DFT results

## manganese(II) telluride (MnTe) in P63/mmc, No. 194, (11-20) plane strained biaxially by +1.5%
DFT (LDA) results
remark: doubtful
electronic DOS in a window of about ±0.2 eV centered on the Fermi energy: 0.195 states/eV per atom